Simulation summary

Crystal; Symmetry; Functional; Result
BaSrAg2In2; P-3m1; r²SCAN; "shortest Ag–In bond length 2.84 angstrom; shortest Sr–Ag bond length 3.44 angstrom; shortest Ba–In bond length 3.71 angstrom"
MnNiPtAl; I-4m2, no. 119; r²SCAN; "shortest Mn–Ni bond length 2.61 angstrom; shortest Mn–Pt bond length 2.61 angstrom; shortest Ni–Al bond length 2.61 angstrom"
Hf2CoIrAs2; Pm; r²SCAN; "shortest Co–As bond length 2.47 angstrom; shortest Hf–Co bond length 2.49 angstrom; shortest Ir–As bond length 2.59 angstrom"
Rb3La2NpS6; C2/m, no. 12; r²SCAN+rVV10; "shortest Np–S bond length 2.85 angstrom; shortest La–S bond length 2.90 angstrom; shortest Rb–S bond length 3.34 angstrom"
EuGe3I8; P3m1; r²SCAN+rVV10; "shortest Ge–I bond length 3.02 angstrom; shortest Eu–I bond length 3.18 angstrom"
K2HfBr6 (potassium hexabromohafnate); Fm-3m, no. 225; r²SCAN+rVV10; "shortest Hf–Br bond length 2.60 angstrom; shortest K–Br bond length 3.70 angstrom"
C18H16N2O6; P-1, no. 2; r²SCAN+rVV10; "shortest H–O bond length 1.00 angstrom; shortest C–H bond length 1.08 angstrom; shortest C–O bond length 1.24 angstrom; shortest C–N bond length 1.33 angstrom; NN C–C separation 1.38 angstrom"
C19H14Cl2N2O; P-1, no. 2; r²SCAN+rVV10; shortest C–Cl bond length 1.73 angstrom